First-principles data

r2SCAN+rVV10 predicts that adsorbed Bi cluster of size n = 3 on Cu(111) (most stable flat-lying geometry) has a r_min(Bi-Bi) within the cluster of 3.12 Å, a shortest adsorbate–Cu(surface) distance of 2.63 Å, a total Bader charge of the cluster of 0.37 e, a sum of the Hirshfeld spin moments of the cluster atoms of 0.0 μ_B and an adhesion energy from a single-point free-cluster reference at the supported geometry (positive if bound) of 5.74 eV.
RPBE//r2SCAN+rVV10 gives the etch step F2(g) → F (on a further Si) + F (on the site's neighbour Si and a further Si), with the surface's Si-Si parted (the first reaction of F2 near the C-Si back bond of (*Si)2CF2; once the site has reacted with 1 F2; C in place of the reacting Si atom) on F/Si(100)-(2×1) with F-Si-Si-F dimers (simulation cell of 1.18 nm²) (remark: not checked against measurements) a ΔE_ads prior to reaction (< 0 when bound) of 0.12 eV and an energy change on forming the product from the separated reactants of -5.16 eV.
LDA on r2SCAN+rVV10 geometries gives a free-standing (110) film of 6 cation layers cut from tetragonal (P42/nmc) ZrO2 (indexed on a 3.6 × 3.6 × 5.2 Å cell, with 1 HCl taken up on each face per 26 Å² cell) (remark: not checked against measurements; the film left that phase as it relaxed, and what it became depends on the search; sensitive to the arrangement of H) an absolute vacuum-level difference between the two surfaces of 0.00 eV.
r²SCAN predicts that tetragonal MoBe12 (No. 139) (r2SCAN-optimized geometry) has an average carrier speed at the Fermi level of 7.36 ×10⁵ m/s.